{"formula": "CoCu", "sg": "P4/nmm", "case": "(100) surface, 3.6 Å film", "xc": "DFT (PBEsol)", "density of electronic states g(E) within roughly 0.2 eV on either side of the Fermi level [states/eV per atom]": 0.934, "near-EF spin polarization [%]": -61.60, "largest local spin magnetic moment μ_spin [μB]": 1.766}
{"formula": "Ti₂WAl(110) surface", "sg": "P4/mmm", "case": "6.8 Å slab", "xc": "HSE06 hybrid DFT", "density of electronic states g(E) within roughly 0.2 eV on either side of the Fermi level [states/eV per atom]": 0.925}
{"formula": "Ag3Al", "sg": "C2/m", "xc": "DFT-LDA", "density of electronic states g(E) within roughly 0.2 eV on either side of the Fermi level [states/eV per atom]": 0.270}
{"formula": "Pd₄In₃Al(110) surface", "sg": "P4/mmm", "case": "8.9 Å slab", "xc": "HSE06 hybrid DFT", "density of electronic states g(E) within roughly 0.2 eV on either side of the Fermi level [states/eV per atom]": 0.315}
{"formula": "Sc₂Rh₆B(111) surface", "sg": "Fm3̄m", "case": "18.3 Å slab", "xc": "DFT (PBEsol)", "density of electronic states g(E) within roughly 0.2 eV on either side of the Fermi level [states/eV per atom]": 0.799}
{"formula": "Mg₈Au₃Bi₂(010) surface", "sg": "Cmmm", "case": "14.6 Å slab", "xc": "DFT (PBEsol)", "density of electronic states g(E) within roughly 0.2 eV on either side of the Fermi level [states/eV per atom]": 0.369}
{"formula": "Fe₃Pt₂Ni₅(110) surface", "sg": "P4/mmm", "case": "3.7 Å slab", "xc": "r2SCAN meta-GGA", "remark": "doubtful", "density of electronic states g(E) within roughly 0.2 eV on either side of the Fermi level [states/eV per atom]": 0.843}
{"formula": "Ti₅Ru₆As(001) surface", "sg": "Immm", "case": "19.3 Å slab", "xc": "r²SCAN+D3(BJ)", "density of electronic states g(E) within roughly 0.2 eV on either side of the Fermi level [states/eV per atom]": 0.465}
{"formula": "YbIn₃", "case": "thin (111)-oriented layer, t ≈ 8 Å, outermost In atoms replaced with Ga", "xc": "MS-B86bl", "remark": "doubtful", "density of electronic states g(E) within roughly 0.2 eV on either side of the Fermi level [states/eV per atom]": 0.569}
{"formula": "VSn₂(101) surface", "sg": "I4/mcm", "case": "8.3 Å slab", "xc": "r2SCAN meta-GGA", "density of electronic states g(E) within roughly 0.2 eV on either side of the Fermi level [states/eV per atom]": 0.592}
{"formula": "3R-CaGe₂(112̄0) surface", "case": "9.9 Å slab", "xc": "DFT (PBEsol)", "density of electronic states g(E) within roughly 0.2 eV on either side of the Fermi level [states/eV per atom]": 0.552}
{"formula": "MoPd₁₂(001) surface", "sg": "Im3̄", "case": "7.3 Å slab", "xc": "r2SCAN meta-GGA", "density of electronic states g(E) within roughly 0.2 eV on either side of the Fermi level [states/eV per atom]": 0.981}
{"formula": "LaIrGe", "sg": "P63/mmc", "case": "(11-20) surface, 6.4 Å film", "xc": "r²SCAN+SOC", "density of electronic states g(E) within roughly 0.2 eV on either side of the Fermi level [states/eV per atom]": 0.957}
{"formula": "Y4TaN5", "sg": "I4", "case": "(110) surface, 5.3 Å film", "xc": "HSEsol", "density of electronic states g(E) within roughly 0.2 eV on either side of the Fermi level [states/eV per atom]": 0.407}
{"formula": "ZrTaC2", "sg": "C2/m", "case": "(010) surface, 8.0 Å film", "xc": "r2SCAN meta-GGA", "density of electronic states g(E) within roughly 0.2 eV on either side of the Fermi level [states/eV per atom]": 0.334}
{"formula": "Nb₃Au", "sg": "P4/mmm", "xc": "optB88-vdW", "density of electronic states g(E) within roughly 0.2 eV on either side of the Fermi level [states/eV per atom]": 0.978, "Fermi velocity averaged over the Fermi surface [10⁵ m/s]": 3.630}